formula, space group, functional, remark, energy of formation [eV per atom]
MgCd3S2TeSe, "Pm, #6", PET-OMat-S (machine-learned potential), -, -0.72
ordered HgSe0.125Te0.875, "Pmm2, #25", MACE-MPA-0 (machine-learned potential), -, -0.19
KScS2, P63/mmc, SevenNet-l3i5 (machine-learned potential), -, -1.78
Ti2NbCo3, Amm2, PBEsol, -, 0.05
LaSn2BiO6, "R-3, #148", LAK, doubtful: it includes the strain energy of another functional's geometry, -1.79
TaRu2Al2Ge, "I4/mmm, #139", WC, doubtful: it includes the strain energy of another functional's geometry, -0.42
Fe3Mn, "P2/m, #10", PET-OMat-S (machine-learned potential), -, 0.05
ZrMnRh2, P4/mmm, r2SCAN, -, -0.78
Co2Ag2CuRh, "C2/m, #12", PET-OMat-S (machine-learned potential), -, 0.27
VNi6Si, "P4/mmm, #123", PBEsol, -, -0.38
CdSn3O4, "P4mm, #99", r2SCAN+rVV10, doubtful: it includes the strain energy of another functional's geometry, -1.27
MgZn6Se5Te2, "R3m, #160", PET-OMat-S (machine-learned potential), -, -0.67
C13H10N4Se5, "C2, #5", r2SCAN+D3(BJ), -, 0.13
UCo2Ni2Sn, "Imm2, #44", MACE-MPA-0 (machine-learned potential), -, -0.13
MnCoPd2Fe8, I4mm, HSE06, doubtful: it includes the strain energy of another functional's geometry, -0.13
AgCu2AsSe3S, "Cm, #8", HSE06, doubtful: it includes the strain energy of another functional's geometry, -0.22